crystal	space group	theory	remark	ΔEf [eV atom⁻¹]
Al2GaPSb2	#156	DFT-PBEsol	-	-0.20
TiW2MoSi8	Pmmm	PET-OMat-S (machine-learned potential)	-	-0.39
Hg2LiSe4Tl	#121	optB88-vdW	-	-0.39
B4Ga2N3P3	#21	TM	doubtful: it includes the strain energy of another functional's geometry	-0.24
HfNbTe6Zr	#156	DFT-r2SCAN	doubtful: it includes the strain energy of another functional's geometry	-0.83
ordered CdSiP1.5Sb0.5	#5	DFT-r2SCAN	-	-0.18
Nb4C2PS	P-6m2	SevenNet-l3i5 (machine-learned potential)	-	-0.79
CuHfPd2	#139	DFT-PBEsol	-	-0.65
CaInP	#156	PET-OMat-S (machine-learned potential)	-	-0.67
Bi4O2S2TeSe	Cm	HSE06+D3(BJ)	-	-0.64
Ca4SeTe3	Cmmm	DFT-PBEsol	-	-1.74
ScSnTe	#129	DFT-HSE06	-	-0.88